Task: estimate the Boltzmann equation in r²SCAN+U, with W's mass set to 58.7 result for double perovskite barium nickel tungstate (temperature: 300, mass of: W, mass: 58.7) (remark: without scattering by spins).
Answer: κ_lat,b(300 K) from r²SCAN+U BTE calculations with the mass of one atomic species changed 5.91 W/(m·K) and c-axis lattice thermal conductivity at room temperature from the Boltzmann transport equation in r2SCAN+U with the atomic mass of one element modified 5.91 W/(m·K)